Simulation summary

Within PBE0-D3(BJ)//ωB97X-D3(BJ), the dissociation of gaseous TeCl(NH2) into TeCl and NH2 (remark: not checked against measurements) is found to have a bond dissociation energy at 0 K of 2.32 eV.
An O atom (neighbours Ga at 1.94 Å (which has 5 O), Zn at 1.99 Å (4 O), Zn at 2.11 Å (5 O), In at 2.13 Å (4 O); 3.24 Å from the defect) at an O vacancy (charge +1; the missing O was bonded to 3 In; nearest metals In at 1.9 Å, In at 2.1 Å, In at 2.7 Å, Zn at 3.2 Å and In at 3.6 Å) in amorphous multicomponent oxide with In, Ga and Zn cations in a mole ratio of 3:1:1 was studied in LAK on r²SCAN geometries (remark: not checked against measurements; a learned potential made the glass; this form is never the stable one in HSE06), where its ¹⁷O isotropic hfcc equals -29.4 MHz, its principal value of A(¹⁷O) with the smallest magnitude equals -16.2 MHz, its ¹⁷O hyperfine principal value (intermediate in magnitude) equals -16.3 MHz and its largest-magnitude principal value of the ¹⁷O hyperfine tensor equals -55.5 MHz.
Within CCSD(T)//ωB97X-D3(BJ), GaClBr2 → GaBr2 + Cl (gas phase) (remark: not checked against measurements) is found to have a bond dissociation energy at 0 K of 4.09 eV.
solid Zr(C6H10NO2)2(OtBu)2 (C6H10NO2 has SMILES CC([O-])=CC(=O)N(C)C) (molecular crystal, space group C2/c, 2 formula units per primitive cell, hypothetical packing copied from the Ti analogue) was studied in rev-vdW-DF2, where its average Zr–O bond length equals 2.099 Å, its shortest H···H contact between neighboring molecules equals 2.27 Å, its shortest intermolecular O···C distance equals 3.20 Å, its shortest intermolecular C···H distance equals 2.95 Å and its shortest intermolecular Zr···C distance equals 4.04 Å.
Within HSE06, tantalum incorporated on the magnesium sublattice in sellaite (MgF2) is found to have a r_min(Ta–F), charge state q = +3 of 1.92 Å, a tantalum displacement from the lattice site in the +3 charge state of 0.50 Å, a r_min(Ta–F), charge state q = +2 of 1.93 Å, a tantalum displacement from the lattice site in the +2 charge state of 0.00 Å, a r_min(Ta–F), charge state q = +1 of 2.04 Å and a tantalum displacement from the lattice site in the +1 charge state of 0.01 Å.
Within RPBE//rev-vdW-DF2, C2H5* dissociation to C2H4* + H* on Si-terminated RhSi(011), a MnP-type structure indexed with b < a < c (remark: not checked against measurements) is found to have an energy change of the surface reaction, each species adsorbed on its own of 0.63 eV.
Within r²SCAN with semicore states, an O atom (bonded to 2 In, 1 Ga and 1 Zn at 1.86 to 2.35 Å) in InGaZnO4 quenched into the amorphous state at 270 K ps⁻¹ (non-defective cell, melt-quench realization 3) (remark: such values missed their lab check; a learned potential made the glass) is found to have a C_Q (e²qQ/h) of ¹⁷O of -1.87 MHz.
Calcium incorporated on the strontium sublattice in Aurivillius-phase Ta2Bi2SrO9 (Cmc21) (Δμi = 0 for all elements, relative to the elemental phases) was studied in r²SCAN with HSE06 band edges (remark: not checked against measurements), where its energy of defect formation with the Fermi level at the gap centre equals 0.11 eV and its thermodynamically stable charge state at EF = E_VBM + Eg/2 equals 0.00 e.
the gas-phase reaction [Ga(OEt)3]2 → 2 Ga(OEt)3 was studied in ωB97M(2)//PBE0-D3(BJ) (remark: not checked against measurements), where its dissociation enthalpy at 298 K equals 208.2 kJ mol⁻¹.
One NO molecule in OSG (SiCOH) with two methyl groups per three Si atoms (modeled as Si27C18O45H54) (static geometry at the minimum-energy site of one simulation cell, centre 2.84 Å from the closest atom of the guest-free glass, closest contact N···H = 2.65 Å) was studied in r²SCAN+rVV10 (remark: the glass is a bond-switching model; the search can miss sites where the gas takes an electron or reacts), where its q_Bader(molecule) equals -0.01 e, its spin population on the molecule normalised to that of the free molecule equals 0.97, its molecular bond length d equals 1.164 Å, its largest single-atom displacement of the glass network equals 0.10 Å and its glass strain energy equals 0.01 eV.
An ordered monolayer of the thiol C4H10S (R-SH → RS* + H*, R = butyl, H* on a surface anion) on bare rutile TiO2(110) (2.61 molecules/nm², 1 per cell) was studied in r²SCAN+rVV10 on rev-vdW-DF2 geometries (remark: not checked against measurements; sensitive to the slab's thickness), where its per-molecule reaction energy ΔEr (from the uncoated surface and gaseous reactant, ΔEr < 0 favorable) equals -1.25 eV.
the N dopant at the O site of amorphous In-Zn-O with cation ratio In:Zn = 1:5 (O site with d(O–Zn) = 1.94 Å and d(O–In) = 2.09, 2.25 Å in the defect-free cell) was studied in DD-PBE0 (remark: a learned potential made the glass; not checked against measurements, and a related check on crystals missed; one site in one model; may include the glass's own relaxation), where its (+1/−1) transition level below the conduction band equals 0.61 eV and its (+1/−1) transition level above the valence band equals 2.22 eV.
Within transition-state theory on r²SCAN-D4//PBE0-D3(BJ), the gas-phase reaction Ta(vinyl)Cl4 → TaHCl4 + C2H2 (remark: not checked against measurements; the saddle lies below the separated products) is found to have a log10(k∞/s⁻¹) at 200 °C of -6.6, a log10(k∞/s⁻¹) at 300 °C of -3.1 and a log10(k∞/s⁻¹) at 400 °C of -0.6.
hexagonal Nb3PbS6 (P63/mcm) (DFT-r2SCAN optimised crystal structure) was studied in PBEsol, where its Sharvin conductance per unit area through the (0001) plane equals 0.0540 ×10¹⁵ S/m², its Sharvin conductance per unit area through the (10-10) plane equals 0.244 ×10¹⁵ S/m², its Sharvin conductance per unit area through the (11-20) plane equals 0.245 ×10¹⁵ S/m² and its Sharvin conductance per unit area through the (10-11) plane equals 0.232 ×10¹⁵ S/m².
Antimony incorporated on the titanium sublattice in tetragonal TiBaO3 was studied in r²SCAN with HSE06 band edges + a hydrogenic model with r²SCAN's band mass (remark: the perfect host is probably unstable at 0 K; the host's gap is unsure; this method missed its lab check), where its (+1/0) donor level above the valence band equals 3.31 eV and its (+1/0) donor level below the conduction band equals 0.00 eV.
Within LAK on r²SCAN geometries, a Ga atom (neighbours O at 1.85, 1.87 and 1.90 Å; nearest metal Ga at 2.90 Å; 1.52 Å from the defect) with the most spin in its sphere at an O vacancy (charge +1; the missing O was bonded to 1 In and 2 Ga; nearest metals Ga at 1.5 Å, Ga at 1.9 Å, In at 2.4 Å, Ga at 3.5 Å and Ga at 3.5 Å) in non-crystalline In-Ga oxide of metal composition In:Ga = 1:2 (remark: not checked against measurements; a learned potential made the glass; the isotropic part lacks core polarization; this form is never the stable one in HSE06) is found to have a ⁶⁹Ga isotropic hyperfine coupling constant of 1366 MHz, a ⁶⁹Ga hyperfine tensor eigenvalue closest to zero of 1305 MHz, an intermediate-magnitude principal value of the ⁶⁹Ga hyperfine tensor of 1306 MHz and a ⁶⁹Ga hyperfine coupling Azz (largest-magnitude principal value) of 1486 MHz.
Within r²SCAN+rVV10, Si-doped m-ZrO2 (P21/c), 18.8 cat% Si (zero pressure, one Zr26Si6O64 SQS) (remark: the monoclinic phase is strongly distorted; a more distorted form of the stress-free monoclinic phase is lower) is found to have an average dynamical charge of Si, Born (transverse) of 4.16 e, an average dynamical charge of Zr, Born (transverse) of 5.23 e and an average dynamical charge of O, Born (transverse) of -2.52 e.
Within RPBE//rev-vdW-DF2, the reaction SiF4* → SiF3* + F* on Mo/Si-terminated tetragonal MoSi2(110) (remark: DFT didn't follow the whole path) is found to have an apparent activation energy relative to the gas-phase reactant of 0.95 eV.
An O atom (bonded to 1 Al at 1.82 Å, 2 Ti at 1.99 to 2.23 Å and 1 Hf at 2.08 Å; 1.0 Å outside the electrode's outer plane) in a stack of amorphous HfO2 between Ti3AlC(001) electrodes was studied in r²SCAN ΔSCF (remark: atoms' shifts narrowly missed their lab check; one small model of the interface; the stack's own moments are left out; the oxide's binding energies are probably too high), where its O 1s binding energy relative to the Fermi level, calibrated to one measured line equals 531.08 eV.
The reaction [C2H3O2]* + WF6 → F* + [C2H3O2]WF5 at a full inhibitor layer of acetic acid (bound by AcOH + OH* → C2H3O2* + H2O; 3.4 per nm²) on amorphous SiO2 with 4.1 OH per nm² (1.45 nm² cell) was studied in r²SCAN+rVV10 (remark: an unconfirmed saddle; one patch of a glass that a learned potential made; the slab has a lower form), where its reacting W-O distance at the transition state equals 2.21 Å, its reacting F-Si distance at the transition state equals 1.92 Å, its reacting W-F distance at the transition state equals 2.07 Å and its reacting O-Si distance at the transition state equals 1.84 Å.
Within ωB97M-V//ωB97X-D3(BJ), the gas-phase dissociation GaCl(AsH3) → Ga(AsH3) + Cl (remark: not checked against measurements) is found to have a bond dissociation energy at 0 K of 4.76 eV.
SiH3(NMe2) adsorbed on bare Ni(111) (coverage 1.20 per nm², reacted: split into SiC2H8N (on Ni) and H (on Ni), 1 Si-H bond opened) was studied in vdW-DF2 (remark: the same calculation in r2SCAN+rVV10 missed its lab check), where its adsorption energy with surface reaction, referenced to the gas-phase molecule (exothermic negative) equals -1.24 eV.
Within B2GP-PLYP-D3(BJ)//ωB97X-D3(BJ), gaseous SnH3(OiPr) (name: trihydrido(isopropoxo)tin) (remark: not checked against measurements) is found to have a vertical IP of 9.62 eV, an adiabatic ionisation energy of 8.98 eV, an adiabatic electron affinity (EA_a) of -0.04 eV and a VDE of the anion of 1.59 eV.
Within RPBE on rescaled r²SCAN geometries, a free-standing 0.45 nm diameter [100] nanowire of orthorhombic PtSi (Pnma) (6-atom Pt3Si3 repeat unit) (remark: partly reconstructed from the ideal cut) is found to have a N(EF) (with broadening, EF within the gap) of 0.0020 states/(eV atom).